## the aqueous cleavage of the Si-O bond of Si(OSiH3)(OH)2-OSiH3 (a cluster model of SiO2) by HF2⁻ with NH4⁺, 3 further explicit waters, etchant at 1 mol/L, its parts already together, associative path
B3LYP-D4/C-PCM results
remark: this method missed its lab check
ΔG(lower → upper point) at T = 25 °C using the barrier-determining pair from ωB97M-V: 58.7 kJ/mol

## dissociation of adsorbed SiH₂Cl₂ into SiH₂Cl* and Cl* on Si-terminated Mo₅Si₃(110)
harmonic transition-state theory on rev-vdW-DF2 results
remark: this method missed its lab check on barriers; it probably has a faster way to split
lg(k_fwd/s⁻¹) at 200 °C: 1.5
lg(k_fwd/s⁻¹) at 300 °C: 3.4
lg(k_fwd/s⁻¹) at 400 °C: 4.8
300 °C reverse rate constant per site at unit coverages, log10(k/s⁻¹): -4.1
log10 of the reaction probability per gas-surface collision at 300 °C: -1.4

## 8-formula-unit cell of α-PbO₂-phase TiO₂ containing 1 Mg and 2 Ta in place of Ti atoms, lowest arrangement found, stress-free
r2SCAN+rVV10 results
remark: this method missed its lab check; these methods wrongly put other TiO2 phases below rutile; the α-PbO2-type cell's phonons weren't tested
energy difference ΔE relative to the rutile structure: -22.0 meV per formula unit

## gas-phase OH⁺ formation via e⁻ + LaH₂(OH) → LaH₂ + OH⁺ + 2e⁻
PBE0-D3(BJ)//ωB97X-D3(BJ) results
remark: not checked against measurements
thermochemical threshold at 0 K: 18.21 eV

## a-WO₃ with 4.1 OH/nm² (W native oxide model), reaction O-H* + MoO2Br2 → O-MoOBr2(OH)*, 1.46 nm² cell, gas at 10 Pa
transition-state theory on rev-vdW-DF2//r2SCAN+rVV10 results
remark: this method missed its lab check on sticking probabilities; a lower path may exist; includes a surface proton's move; one patch of a glass that a learned potential made; the product can fall back, so it assumes a further step that takes 1 s; with estimated vibrations
log10 of the net turnover frequency in s⁻¹ at 150 °C, neglecting competing reactions: -8.4
log10 of the net turnover frequency in s⁻¹ at 250 °C, neglecting competing reactions: -9.5
log10 of the net turnover frequency in s⁻¹ at 350 °C, neglecting competing reactions: -10.3
log10 of the net turnover frequency in s⁻¹ at 450 °C, neglecting competing reactions: -10.8

## Rh (space group Fm-3m), N–vacancy complex, N next to 5 Rh
r²SCAN results
N Bader charge: -0.83 e
Bader atomic volume of nitrogen: 8.1 Å3

## gas-phase reaction Ga(nPr)3 → GaH(nPr)2 + propene
transition-state theory on CCSD(T)//PBE0-D3(BJ) results
remark: not checked against measurements
log10 k∞ (s⁻¹) at 200 °C: -1.7
log10 k∞ (s⁻¹) at 300 °C: 1.0
log10 k∞ (s⁻¹) at 400 °C: 2.9

## homogeneous gas reaction in which Al(CH₃)₂Cl and Si₂H₆ swap ligands to yield AlH(CH₃)₂ and SiH₃SiH₂Cl
transition-state theory with Eckart tunneling on PBE0-D3(BJ)//ωB97X-D3(BJ) results
remark: not checked against measurements
log₁₀ of the rate coefficient in cm³ molecule⁻¹ s⁻¹ at 100 °C in the high-pressure limit: -24.3
log₁₀ of the rate coefficient in cm³ molecule⁻¹ s⁻¹ at 200 °C in the high-pressure limit: -22.2
log₁₀ of the rate coefficient in cm³ molecule⁻¹ s⁻¹ at 300 °C in the high-pressure limit: -20.8
log₁₀ of the rate coefficient in cm³ molecule⁻¹ s⁻¹ at 400 °C in the high-pressure limit: -19.8

## pristine Ru(0001), C atom (in C13H17HfO; bonded to 3 H and C; C-C 1.49 Å) of reacted Hf(MeCp)2Me(OMe) (split into C13H17HfO (on Ru) and CH3 (on Ru)), coverage 0.63 per nm²
r2SCAN ΔSCF on r2SCAN+rVV10 geometries results
remark: its lab check passed, but had no case like this; other products may be lower
carbon 1s electron binding energy below the Fermi level after calibration against a single experimental peak: 284.95 eV

## the aqueous cleavage of the Si-O bond of SiF3-OSi(OH)3 (a cluster model of SiO2) by NH2OH (by its O), 3 further explicit waters, etchant at 1 mol/L, an alternative to the lowest path found, associative path
ωB97M-V/SMD//B3LYP-D4 results
remark: this method missed its lab check
Gibbs free energy barrier at 25 °C (largest rise from the reactants or any preceding minimum): 51.9 kJ/mol

## GaInO₄Zn (space group P2/m), P_O, Ga and Zn ordered in rows, charge +1, C1 but nearly Cs symmetry, local vibrational mode: the only one, mainly a stretch of O-P
PBEsol at r2SCAN's lattice results
remark: its lab check passed, but had no case like this; the structure may be metastable in r2SCAN; may lie within the host's longitudinal optical band
harmonic wavenumber: 706 cm-1

## α-AlF₃(01-12) at its fivefold-coordinated site, reaction Al* + 3 F* + N2H4(g) → Al vacancy + AlF3(N2H4)(g) at a top Al atom (originally bonded to 5 F), 1.92 nm² cell
ωB97M-V//r2SCAN+rVV10 results
remark: not checked against measurements
total reaction energy per atom removed: 3.65 eV